DFT results

[r²SCAN] orthorhombic TiSi2 [No. 70], free-standing (111) slab, 1.24 nm thick,, with a the shortest axis and c the longest, 20 atomic layers, both faces Si-terminated and cut 0.28 Å above the next Si layer, with 4.4 F atoms/nm² adsorbed in an ordered layer on the top face (remark: not checked against measurements; for the clean film: partly reconstructed from the ideal cut): E_ads per F atom (vs. ½ F2, negative = exothermic, ZPE excluded) = -4.07 eV